Simulation summary

La8Si7Ge (Cm, no. 8) by PET-MAD-S 1.6 (machine-learned potential) → volume per atom 25.7 Å^3/atom
Mg2HgHf3Ti3Ag3 (Cmm2, no. 35) by rev-vdW-DF2 (remark: doubtful: it includes the strain energy of another functional's geometry) → formation energy from the elements -0.10 eV per atom
La3Cu(1 0 0) surface (Pnma, no. 62), 7.0 Å film by DFT (PBEsol) → theoretical Eg 0.00 eV
KNaPdSe2 (Cmc21), (110) surface, 10.7 Å film by r2SCAN meta-GGA (remark: doubtful: the gap is so narrow that the bands may be crossed or inverted) → theoretical minimum direct band gap 0.111 eV
Ba2CaCdTi2Se8 (Pm, no. 6) by r2SCAN meta-GGA → harmonic average of the effective mass of holes over crystal directions 1.247 m_0
VW2Si6(0 0 1) surface (C222, no. 21), 6.4 Å film by HISS → theoretical Eg 0.00 eV
Hf3Fe8Ga (Cm, no. 8), neutral iron vacancy defect (site 2 of 4), 36-atom cell, from the pure elements by r2SCAN meta-GGA → formation enthalpy 3.19 eV
Ti2GaN MAX phase, substitutional indium impurity at the titanium site, 6.25% In by r2SCAN+D3(BJ)-ATM → N(E) within ~0.4 eV of EF 0.425 states/eV per atom
Ir2Rh, thin (001)-oriented layer, about 11 Å thick by HSE06 hybrid DFT → N(E) within ~0.2 eV of EF 0.875 states/eV per atom
MoCuAl4 (I4/mmm), neutral Cu vacancy, 24-atom cell, from the pure elements by AM05 (remark: doubtful: it includes the strain energy of another functional's geometry) → formation enthalpy 1.34 eV
Li3LaAs2 (P-3m1), (10-10) surface, 14.9 Å film by DFT (PBEsol) → E_vac − E_VBM 3.92 eV
wolframite indium orthotantalate (P2/c, no. 13), substitutional silicon impurity at the oxygen site (next to 1 In and 2 Ta), 1 in 16 by BLYP → substitution energy E_sub 6.97 eV